First-principles data

monoclinic ZrO2 (P21/c), Nb at the Zr position, charge 0, spin 1/2, about C1 symmetry, nucleus: Zr with 7 O at 2.05 to 2.28 Å, 3.43 Å from the atom with the most spin | r2SCAN on HSE06 geometries (remark: hardly checked against measurements for such a metal; the isotropic part lacks core polarization; in a test radical the isotropic part was over 25% off the all-electron value) | axial ⁹¹Zr hyperfine coupling b (A∥ = a + 2b): -0.50 MHz
HfZrO4 (Pc), Rh on Hf's site, polar orthorhombic phase, Hf and Zr in alternate (001) planes, charge -2, spin 1/2, about C1 symmetry, nucleus: Zr with 7 O at 1.96 to 2.29 Å, 3.49 Å from the atom with the most spin | HSE06 (remark: hardly checked against measurements for such a metal; the isotropic part lacks core polarization) | axial ⁹¹Zr hyperfine coupling b (A∥ = a + 2b): -0.41 MHz